DFT results

α′-Ag3In (Pm-3m) by DFT-r2SCAN → imaginary dielectric function ε2 (interband only) at 0.5 eV 17, imaginary dielectric function ε2 (interband only) at 0.75 eV 26, imaginary dielectric function ε2 (interband only) at 1 eV 20, imaginary dielectric function ε2 (interband only) at 1.25 eV 17, imaginary dielectric function ε2 (interband only) at 1.5 eV 18, imaginary dielectric function ε2 (interband only) at 2 eV 6.9